First-principles data

Ra2CdO3 in C2/c, (10-1) surface by r2SCAN+rVV10 (remark: about 0.6 eV less on a face of like energy) → CBM depth below vacuum (semi-local functional) 1.50 eV, ionisation energy I at the semilocal level 3.62 eV
trigonal As1 Li1 O6 Te1(10-10) slab in P321 by r2SCAN+rVV10 → CBM depth below vacuum (semi-local functional) 6.37 eV, ionisation energy I at the semilocal level 8.87 eV
orthorhombic H1 N2 O2 P1 Ra2(001) slab in P212121 by r2SCAN+rVV10 → CBM depth below vacuum (semi-local functional) -1.03 eV, ionisation energy I at the semilocal level 2.31 eV
orthorhombic S3 Sr2 Zn1(001) slab in Pnma by r²SCAN (remark: from the mean of two faces 1.2 eV apart; about 0.6 eV less on a face of like energy) → CBM depth below vacuum (semi-local functional) 2.42 eV, ionisation energy I at the semilocal level 5.22 eV
triclinic Al6 Mg1 Ni1 O32 V8(-111) slab in P1 by r2SCAN+rVV10 → CBM depth below vacuum (semi-local functional) 7.98 eV, ionisation energy I at the semilocal level 9.28 eV
tetragonal Ca1 Cs4 Na3 Sb1 Te3(001) slab in P4/nmm by r2SCAN+rVV10 → CBM depth below vacuum (semi-local functional) 0.53 eV, ionisation energy I at the semilocal level 2.67 eV
tetragonal CsSi (cesium monosilicide) in P42/nmc, (110) surface plane by r2SCAN+rVV10 → CBM depth below vacuum (semi-local functional) 0.38 eV, ionisation energy I at the semilocal level 2.25 eV
orthorhombic As2 Cs1 Ga1 Li1 Rb1(010) slab in Cmce by r2SCAN+rVV10 → CBM depth below vacuum (semi-local functional) 0.22 eV, ionisation energy I at the semilocal level 1.39 eV
monoclinic O16 Re1 V1 W2 Zr2(11-1) slab in Pm by r2SCAN+rVV10 (remark: a learned potential puts a cut that couldn't be used 0.26 J/m² lower) → CBM depth below vacuum (semi-local functional) 6.05 eV, ionisation energy I at the semilocal level 8.50 eV
NaCaSb in P-62m, (10-11) surface by r2SCAN+rVV10 (remark: about 0.9 eV more on a face of like energy) → CBM depth below vacuum (semi-local functional) 1.53 eV, ionisation energy I at the semilocal level 2.84 eV
Gd2W4O15 in P21/c, (011) surface by r2SCAN+rVV10 (remark: about 1.2 eV more on a face of like energy) → CBM depth below vacuum (semi-local functional) 3.72 eV, ionisation energy I at the semilocal level 8.12 eV
monoclinic Bi2 In4 S9(101) slab in P21/m by r2SCAN+rVV10 → CBM depth below vacuum (semi-local functional) 3.29 eV, ionisation energy I at the semilocal level 5.37 eV
K7AsS2 in Ibam, (211) surface by r2SCAN+rVV10 (remark: a learned potential puts a cut that couldn't be used 0.06 J/m² lower) → CBM depth below vacuum (semi-local functional) 1.04 eV, ionisation energy I at the semilocal level 2.10 eV
rhombohedral Ge2 Ho1 Na1 Te4(01-18) slab in R-3m by r2SCAN+rVV10 (remark: about 0.4 eV less on a face of like energy; 4f levels left out) → CBM depth below vacuum (semi-local functional) 3.51 eV, ionisation energy I at the semilocal level 4.54 eV
rhombohedral Li1 Na2 O8 Rb1 Sc4(11-20) slab in R3m by r²SCAN → CBM depth below vacuum (semi-local functional) 0.63 eV, ionisation energy I at the semilocal level 3.61 eV
hexagonal SiP2O7 (silicon pyrophosphate) in P63/m, (10-10) surface plane by r2SCAN+rVV10 (remark: about 1.0 eV less on a face of like energy) → CBM depth below vacuum (semi-local functional) 4.89 eV, ionisation energy I at the semilocal level 11.86 eV
monoclinic Ag2 Cd1 Se1 Si1 Te3(221) slab in Cm by r2SCAN+rVV10 → CBM depth below vacuum (semi-local functional) 4.43 eV, ionisation energy I at the semilocal level 5.21 eV
ReSb5O12(SO4)4 in R3, (0001) surface by r2SCAN+rVV10 (remark: from the mean of two unlike faces) → CBM depth below vacuum (semi-local functional) 7.64 eV, ionisation energy I at the semilocal level 9.59 eV
Sc4Cr5MoO24 in P1, (001) surface by r2SCAN+rVV10 → CBM depth below vacuum (semi-local functional) 6.95 eV, ionisation energy I at the semilocal level 9.03 eV
In4Al2S9 in P21, (001) surface by r2SCAN+rVV10 → CBM depth below vacuum (semi-local functional) 4.22 eV, ionisation energy I at the semilocal level 6.81 eV
cubic CsBH4 (cesium borohydride) in F-43m, (100) surface plane by r2SCAN+rVV10 → CBM depth below vacuum (semi-local functional) 1.02 eV, ionisation energy I at the semilocal level 6.94 eV
Cu2CdGeTe3Se in Cm, (001) surface by r2SCAN+rVV10 → CBM depth below vacuum (semi-local functional) 4.40 eV, ionisation energy I at the semilocal level 4.64 eV
tetragonal AlN (aluminum nitride) in P4/nmm, (001) surface plane by r2SCAN+rVV10 → CBM depth below vacuum (semi-local functional) 2.71 eV, ionisation energy I at the semilocal level 6.43 eV [measured: AlN (P63mc): ionisation energy 9.5 eV (air-exposed epitaxial film, unchanged after sputter and anneal, synchrotron ARUPS); AlN (wurtzite, P63mc): electron affinity 1.9 eV (298 K)]
triclinic Dy11 O24 Y5(11-3) slab in P1 by r²SCAN (remark: 4f levels left out) → CBM depth below vacuum (semi-local functional) 1.66 eV, ionisation energy I at the semilocal level 6.20 eV
rhombohedral Cd1 In4 P4 S1(01-120) slab in R3m by r2SCAN+rVV10 → CBM depth below vacuum (semi-local functional) 4.25 eV, ionisation energy I at the semilocal level 5.31 eV
tetragonal Mg1 O2 Rb2(110) slab in P42/mbc by r²SCAN (remark: the crystal distorts in a learned potential) → CBM depth below vacuum (semi-local functional) 0.39 eV, ionisation energy I at the semilocal level 2.23 eV
monoclinic Bi2 O12 Sb1 Sc3(11-3) slab in P2/c by r2SCAN+rVV10 (remark: about 0.6 eV less on a face of like energy) → CBM depth below vacuum (semi-local functional) 5.96 eV, ionisation energy I at the semilocal level 7.82 eV
tetragonal Be1 I4 Na2(101) slab in I-42m by r2SCAN+rVV10 → CBM depth below vacuum (semi-local functional) 2.16 eV, ionisation energy I at the semilocal level 6.75 eV
monoclinic As1 Se2(001) slab in C2 by r2SCAN+rVV10 → CBM depth below vacuum (semi-local functional) 4.15 eV, ionisation energy I at the semilocal level 5.02 eV
triclinic S3 Sb8 Se9(001) slab in P-1 by r2SCAN+rVV10 → CBM depth below vacuum (semi-local functional) 4.03 eV, ionisation energy I at the semilocal level 5.18 eV
monoclinic Cl1 Dy1 O3 Ti1(001) slab in C2/m by r2SCAN+rVV10 (remark: 4f levels left out) → CBM depth below vacuum (semi-local functional) 4.08 eV, ionisation energy I at the semilocal level 7.82 eV
Li4Zn2InSbS8 in P222, (001) surface by r2SCAN+rVV10 (remark: about 0.8 eV less on a face of like energy) → CBM depth below vacuum (semi-local functional) 4.69 eV, ionisation energy I at the semilocal level 6.67 eV